* Br-covered Ru(10$\bar{1}$0) at a coverage of 13.1 Br atoms/nm², starting from the clean surface, reaction 1/2 Br2(g) → Br(surface), 0.92 nm² surface cell: r2SCAN+rVV10 (remark: this method missed its lab check; a rebuilt layer, which a real surface needn't reach; r2SCAN+rVV10's magnetism here may be an artefact) mean energy of reaction for building up this coverage from zero -1.66 eV, incremental reaction energy, averaged from 8.7 per nm² up to this coverage -0.19 eV
* initially bare Au(111), after adsorbing 6.9 F per nm², reaction F(g) → F(surface), 0.87 nm² cell: RPBE//r2SCAN+rVV10 (remark: r2SCAN+rVV10 missed its lab check; a rebuilt layer, which a real surface needn't reach) mean energy of reaction for building up this coverage from zero -2.35 eV
* (10$\bar{1}$0) face of beta-Si$_{3}$N$_{4}$, initially unpassivated, after 1.5 N per square nanometer are each substituted with 3 Br, reaction N(surface) + 3/2 Br2(g) → 3 Br(surface) + 1/2 N2(g), 1.32 nm² surface cell: HSE06//r2SCAN+rVV10 (remark: not checked against measurements; a rebuilt layer, which a real surface needn't reach) mean energy of reaction for building up this coverage from zero -5.69 eV
* H-terminated Ge(111) (one H per top Ge) with 21.7 O per nm² adsorbed, reaction O(g) → O(surface), 1.25 nm² surface cell: RPBE//r2SCAN+rVV10 (remark: r2SCAN+rVV10 missed its lab check on metals; a rebuilt layer, which a real surface needn't reach) mean energy of reaction for building up this coverage from zero -5.07 eV
* clean (2×2) adatom-reconstructed Si(111) surface, with rest atoms, after uptake of 19.5 F atoms/nm², reaction HF(g) → F(surface) + 1/2 H2(g), 1.53 nm² surface cell: r2SCAN+rVV10 (remark: this method missed its lab check on metals; a rebuilt layer, which a real surface needn't reach) mean energy of reaction for building up this coverage from zero -1.60 eV
* bixbyite Y$_{2}$O$_{3}$(111), initially bare, in which S has replaced 6.2 O nm⁻², reaction O(surface) + 1/2 S2(g) → S(surface) + 1/2 O2(g), 1.94 nm² surface cell: RPBE//r2SCAN+rVV10 (remark: not checked against measurements; a rebuilt layer, which a real surface needn't reach) mean energy of reaction for building up this coverage from zero 1.75 eV
* Cl-covered Pd(100) at a coverage of 0.8 Cl atoms/nm², starting from the clean surface, reaction 1/2 Cl2(g) → Cl(surface), 1.21 nm² surface cell: r2SCAN+rVV10 (remark: this method missed its lab check; its electronic state is in doubt; r2SCAN+rVV10's magnetism here may be an artefact) mean energy of reaction for building up this coverage from zero -2.41 eV
* H-terminated 4H-SiC(000$\bar{1}$) (one H per top C atom) after adsorption of 3.1 HF per nm², reaction HF(g) → HF(surface, split or whole), 0.98 nm² surface cell: r2SCAN+rVV10 (remark: this method missed its lab check on metals; a rebuilt layer, which a real surface needn't reach; on the hexagonally stacked one of this polytype's two terraces) mean energy of reaction for building up this coverage from zero -1.34 eV, incremental reaction energy, averaged from 2.0 per nm² up to this coverage -2.17 eV
* diamond(100)(2×1) + 7.9 Cl/nm², adsorbed on the bare symmetric-dimer surface, reaction 1/2 Cl2(g) → Cl(surface), 1.01 nm² surface cell: r2SCAN+rVV10 (remark: this method missed its lab check on metals; r2SCAN+rVV10's magnetism here may be an artefact) mean energy of reaction for building up this coverage from zero -2.17 eV, incremental reaction energy, averaged from 4.0 per nm² up to this coverage -2.07 eV
* H-covered Rh(100) at a coverage of 7.0 H atoms/nm², starting from the clean surface, reaction 1/2 H2(g) → H(surface), 1.15 nm² surface cell: rev-vdW-DF2//r2SCAN+rVV10 (remark: r2SCAN+rVV10 missed its lab check) mean energy of reaction for building up this coverage from zero -0.52 eV, incremental reaction energy, averaged from 3.5 per nm² up to this coverage -0.51 eV
* F-covered Ag(100) at a coverage of 0.8 F atoms/nm², starting from the clean surface, reaction HF(g) → F(surface) + 1/2 H2(g), 1.33 nm² surface cell: RPBE//r2SCAN+rVV10 (remark: r2SCAN+rVV10 missed its lab check) mean energy of reaction for building up this coverage from zero 0.37 eV
* initially bare α-Al2O3(0001), after replacing 2.9 O per nm² by S, reaction O(surface) + 1/2 S2(g) → S(surface) + 1/2 O2(g), 1.37 nm² cell: rev-vdW-DF2//r2SCAN+rVV10 (remark: not checked against measurements; a rebuilt layer, which a real surface needn't reach) mean energy of reaction for building up this coverage from zero 2.22 eV
* AlN(10$\bar{1}$0) whose top Al and N atoms carry one OH and one H respectively, after Br has displaced 4.3 OH per nm², reaction OH(surface) + HBr(g) → Br(surface) + H2O(g), 0.93 nm² surface cell: rev-vdW-DF2//r2SCAN+rVV10 (remark: not checked against measurements; the starting surface has a lower form) mean energy of reaction for building up this coverage from zero 0.02 eV, incremental reaction energy, averaged from 2.2 per nm² up to this coverage 0.14 eV
* GaN (0001) face bearing H$_{2}$O on one in four first-layer Ga atoms and OH on all the others, once Br has displaced 5.7 OH/nm², reaction OH(surface) + HBr(g) → Br(surface) + H2O(g), 1.05 nm² surface cell: HSE06//r2SCAN+rVV10 (remark: not checked against measurements; a rebuilt layer, which a real surface needn't reach; the polar slab has an unscreened field; the starting surface has a lower form) mean energy of reaction for building up this coverage from zero -0.65 eV, incremental reaction energy, averaged from 2.9 per nm² up to this coverage -0.58 eV
* O-covered Nb(110) at a coverage of 6.5 O atoms/nm², starting from the clean surface, reaction O(g) → O(surface), 0.92 nm² surface cell: r2SCAN+rVV10 (remark: this method missed its lab check) mean energy of reaction for building up this coverage from zero -8.02 eV
* initially bare ZrN(100) after substitution of 9.5 N/nm² by O, reaction N(surface) + 1/2 O2(g) → O(surface) + 1/2 N2(g), 0.84 nm² surface cell: rev-vdW-DF2//r2SCAN+rVV10 (remark: not checked against measurements) mean energy of reaction for building up this coverage from zero -1.58 eV